H_i near the a-SiO₂/1L-MoS₂ interface, interface 2, 0.4 Å deep in monolayer MoS₂, binds 1 O when in charge state +1 and 1 S when in charge state -1
functional: HSE06+D3(BJ)
remark: one site in one model; includes a wider rearrangement of the stack; this method missed its lab check; includes rebonding
ΔQ (+1/-1): 6.8 amu^½ Å

perovskite BaTiO₃:In,Nb (1 In_Ti + 1 Nb_Ti per 8 f.u.), most stable of the configurations tested, unstressed, monoclinic Cm
functional: r2SCAN+rVV10
remark: not checked against measurements
mean distance between indium and its coordinating neighbours: 2.140 Å
shortest nearest-neighbour bond length at In sites: 2.134 Å
effective coordination number of In: 6
maximum atomic displacement of In relative to its ideal position: 0.05 Å
maximum atomic displacement of O relative to its ideal position: 0.14 Å

O-covered Ir(111) (0.25 ML, fcc sites, 2×2), Si atom (in C2H6ClSi; bonded to 2 C and Cl, and to O of the surface) of reacted SiMe2Cl2 (split into C2H6ClSi (on Ir and O) and Cl (on Ir)), surface coverage 0.98 nm⁻²
functional: r2SCAN on r2SCAN+rVV10 geometries
remark: other products may be lower
ground-state partial charge on Si from Bader analysis: 2.89 e
atoms-in-molecules (AIM) charge on Si with the core vacancy present and its charge counted: 2.34 e
ΔN_Bader of the adsorbate (core-hole state minus ground state, overestimates charge transfer): 0.60

the reaction CH3OH* → CH2OH* + H* on Rh(211) precovered with 9.4 CO per nm², 1.07 nm² cell
functional: harmonic transition-state theory on RPBE//rev-vdW-DF2
remark: the barrier may be far too high, as the path may not begin at the reactant's lowest pose; the reactant is unbound in this method, so this means little
log10(k_f/s⁻¹) at 200 °C: 2.6
log10(k_f/s⁻¹) at 300 °C: 4.3
log10(k_f/s⁻¹) at 400 °C: 5.5

amorphous In-Ga-Zn-O (In:Ga:Zn = 2:1:2), O atom (bonded to 1 In, 2 Ga and 1 Zn; 2.91 Å from the defect) at an O vacancy with one H 3.5 Å away (charge -1; as H on metal; the missing O was bonded to 1 In, 1 Ga and 1 Zn; the metals nearest to the vacant site are Zn at 1.7 Å, In at 1.9 Å, In at 2.4 Å, Zn at 3.3 Å and In at 3.4 Å)
functional: LAK on r2SCAN geometries
remark: such values missed their lab check; a learned potential made the glass; it may ionize in a larger cell; metals trap two of the electrons, and in HSE06 such forms are almost never as stable as charge +1
¹⁷O NMR quadrupolar coupling parameter C_Q: 1.54 MHz

MgZnO₂ in Pmc2₁, substitutional silicon on the oxygen site, ordered alloy, 2a site coordinated by 2 Mg and 2 Zn at an average distance of 1.98 Å
functional: r2SCAN with HSE06 band edges
remark: an unsure finite-size correction; the host's gap may be too narrow
(4+/6+) CTL above the VBM: 1.07 eV
(4+/6+) CTL below the CBM: 2.80 eV

ZnTe:Al (F-43m, N_Al = 2.8×10²⁰ cm⁻³, 1.56% of Zn sites), regular array of uncharged dopant atoms, r2SCAN+rVV10-optimized cell of the undoped host, spin-orbit effects omitted
functional: TASK on r2SCAN geometries
remark: not checked against measurements
number of conduction-band electrons per donor: 1

a-GaZnO (Ga:Zn = 1:2), O atom (bonded to 1 Ga and 3 Zn; 3.12 Å from the defect) at an O vacancy with one H 4.0 Å away (charge -1; as H on metal; the missing O was bonded to 1 Ga and 2 Zn; the metals nearest to the vacant site are Zn at 1.4 Å, Zn at 1.7 Å, Ga at 2.1 Å, Ga at 3.1 Å and Zn at 3.2 Å)
functional: LAK on r2SCAN geometries
remark: such values missed their lab check; a learned potential made the glass; metals trap two of the electrons, and in HSE06 such forms are almost never as stable as charge +1
¹⁷O NMR quadrupolar coupling parameter C_Q: -2.60 MHz

(001)-oriented polar orthorhombic HfO₂ (space group Pca2_1) between short-circuited (110)-oriented molybdenum electrodes, 8 cation planes thick, electrodes of bcc molybdenum strained to match the film, sharp single-domain model, polarization counted from cubic fluorite, 1/2 O removed and 1/2 N added for every outermost cation at the top interface, polarized toward the top interface
functional: HSE06 band edges on the r2SCAN+rVV10 line-up
remark: this method missed its lab check
n-type Schottky barrier with polarisation pointing away from the interface: 2.24 eV
n-type Schottky barrier with polarisation pointing towards the interface: 1.94 eV
Schottky barrier for holes Φ_Bp (P away from the contact): 3.88 eV
hole barrier height for polarization directed toward the interface: 4.18 eV

short-circuited capacitor of wurtzite Al₀.₆₇Sc₀.₃₃N (0001) between a Pt(111) bottom electrode and a Pd(111) top electrode, 8 cation planes thick, ordered alloy with zigzag chains of the rarer cation, fcc Pt and fcc Pd strained to fit the film, abrupt single-domain model
functional: TASK on r2SCAN+rVV10 geometries
remark: not checked against measurements
ΔΦ_Bn (mean of top and bottom interfaces, up minus down polarization): -0.33 eV

adsorbate-free Al(111) surface, ordered monolayer of the carboxylic acid C12H24O3 (R-COOH → RCOO* + ½ H2, R = 11-hydroxyundecyl), packing density 4.15 molecules/nm², 2 per supercell
functional: rev-vdW-DF2
remark: this kind of calculation missed its lab check; such tilts were far too large
average cant angle of the tails, measured from the surface normal: 43 deg

Ti₃AlC–monoclinic HfO₂–Ti₃AlC junction with all three layers (001)-oriented, O atom (bonded to 2 Hf at 2.01 to 2.02 Å and 1 Ti at 2.11 Å; 2.9 Å from the defect's centre; 2.1 Å into the monoclinic HfO2(001) from the electrode's outer plane) at interstitial B (0.6 Å outside the electrode's outer plane) in a stack
functional: LAK ΔSCF on r2SCAN geometries
remark: atoms' shifts narrowly missed their lab check; one small model of the interface; the stack's own moments are left out
O 1s chemical shift relative to the same atom in the absence of the defect: -0.26 eV